Calculated properties

tetragonal PbBiO<sub>2</sub>F [P4/nmm, tetragonal] by optB86b-vdW => formation energy -1.58 eV/atom
Mn3O5 [P-1] by r²SCAN+U => formation energy -1.91 eV/atom
monoclinic K<sub>4</sub>Au<sub>5</sub>Sn [C2/m, monoclinic], nonmagnetic calculation by r2SCAN => formation energy -0.34 eV/atom
Fe4ZrN5 [R3m] by r2SCAN => formation energy -0.46 eV/atom
Sr3IrCl3 [Pm-3m] by r2SCAN => formation energy -1.84 eV/atom
orthorhombic Fe(OH)Cl [Pmc2<sub>1</sub>, orthorhombic] by PBE => formation energy -0.85 eV/atom
tetragonal Li<sub>2</sub>BeP<sub>4</sub>O<sub>12</sub> [I-4, tetragonal] by HSE06 => formation energy -2.36 eV/atom
Gd3Re2B10 [P2/m] by PBE => formation energy -0.50 eV/atom
hexagonal NdSeCl [P-62m, hexagonal] by PBE => formation energy -2.06 eV/atom
rhombohedral KLu<sub>3</sub>Au<sub>2</sub>O<sub>6</sub> [R-3m, rhombohedral] by PBE => formation energy -2.37 eV/atom
KCaH3 [Pm-3m] by r2SCAN => formation energy -0.48 eV/atom
KBaFeH7 [P-421m], no spin by r2SCAN => formation energy -0.31 eV/atom